Simulation summary

Sr$_2$Au$_6$In in Fm-3m by PET-MAD-S 1.6 (machine-learned potential) → heat of formation -0.59 eV/atom
Ti$_2$SiGeO$_8$ in I-4m2 by TPSS → heat of formation -2.51 eV/atom
Mo$_2$CrRuN$_4$ in P3m1, P3m1 order with 4% unlike pairs by r2SCAN+rVV10 → heat of formation -0.30 eV/atom
Mo$_4$V$_5$CrCo$_2$ in C2/m by DFT-PBEsol → heat of formation -0.01 eV/atom
CsBiH in C2/m by SCAN (remark: doubtful: it includes the strain energy of another functional's geometry) → heat of formation -0.20 eV/atom
ordered Ba$_{0.75}$Sr$_{0.25}$Po in Pm-3m by vdW-DF-C09 → heat of formation -1.67 eV/atom
TaV3Co4Ge4 in P-1 by DFT-PBEsol → heat of formation -0.41 eV/atom
Cs3PSeS2 in Cc by DFT (r2SCAN) → heat of formation -1.10 eV/atom
Pb$_3$Be$_3$S$_2$Se$_4$ in Cm by DFT-PBEsol → heat of formation -0.50 eV/atom
NaLiV$_2$S$_4$ in P-3m1 by hybrid DFT (HSE06) → heat of formation -1.24 eV/atom
RaSb$_2$O$_6$ in P-31m by LAK → heat of formation -2.19 eV/atom
CdScAlS2Te2 in C2 by DFT-PBEsol → heat of formation -0.84 eV/atom
PbZnBiH in P3m1 by DFT-PBEsol → heat of formation 0.16 eV/atom
Fe2NiAl3 in P4/mmm by MACE-MPA-0 (machine-learned potential) → heat of formation -0.45 eV/atom
CsLiZrF$_6$ in P312 by SG4 (remark: doubtful: it includes the strain energy of another functional's geometry) → heat of formation -3.35 eV/atom
Pb$_3$LaSe$_4$ in Cmmm by MACE-MPA-0 (machine-learned potential) (remark: doubtful: it relaxed to a cell whose proportions differ from the given one's by over 8%) → heat of formation -0.91 eV/atom
TiMnSe$_8$ in P422 by DFT (r2SCAN) → heat of formation -0.33 eV/atom
K2SnI6 in Fm-3m by DFT-PBEsol → heat of formation -1.02 eV/atom
Mg$_3$Ru$_2$In$_2$ in R-3m by DFT-PBEsol → heat of formation -0.07 eV/atom
CaCu4As2 in P42/mnm by DFT-PBEsol → heat of formation -0.37 eV/atom
Sc2GaAlN4 in I-4 by DFT (r2SCAN) → heat of formation -1.42 eV/atom
Ti7AlN2 in Fm-3m by revTPSS (remark: doubtful: it includes the strain energy of another functional's geometry) → heat of formation -0.89 eV/atom
CuCoSnS$_4$ in Imma by r2SCAN+rVV10 → heat of formation -0.59 eV/atom
CaPt3Si2 in P6/mmm by r2SCAN+rVV10 (remark: doubtful: it includes the strain energy of another functional's geometry) → heat of formation -0.90 eV/atom